{"formula": "Cu2AgPS4", "sg": "Pmn2_1", "case": "I-for-S substitution (site 2 of 3), site fraction 1/16", "xc": "HISS", "calculated maximum gap around the Fermi energy [eV]": 1.328, "calculated energy gap between occupied and unoccupied states [eV]": 1.328, "net magnetic moment of the simulation cell (spin only) [μB]": 1, "highest spin magnetic moment among all atomic sites [μB]": 0.259}
{"formula": "Zn2Cd3SeTe4", "sg": "F222", "xc": "HSE", "calculated maximum gap around the Fermi energy [eV]": 1.590, "calculated energy gap between occupied and unoccupied states [eV]": 1.590}
{"formula": "ordered Cd0.875Zn0.125S", "sg": "Imm2", "case": "neutral Cd monovacancy (site 2 of 4), 32 atoms per supercell", "xc": "r2SCAN+D4", "remark": "doubtful: the moment doesn't fit the electron count, so bands are partly filled on this k-mesh", "calculated maximum gap around the Fermi energy [eV]": 0.620, "calculated energy gap between occupied and unoccupied states [eV]": 0.000}
{"formula": "H4MnO2Br2", "sg": "C2/m", "xc": "DD-RSH-CAM", "remark": "not the ground state", "calculated maximum gap around the Fermi energy [eV]": 6.277, "calculated energy gap between occupied and unoccupied states [eV]": 6.277, "highest spin magnetic moment among all atomic sites [μB]": 4.507}